DFT results

## BF3 adsorbed on Mo(110)
rev-vdW-DF2 results
shortest adsorbate-to-substrate F–Mo bond distance: 2.35 Å
shortest adsorbate-to-substrate B–Mo bond distance: 2.47 Å
longest F–B bond in the adsorbed species: 1.42 Å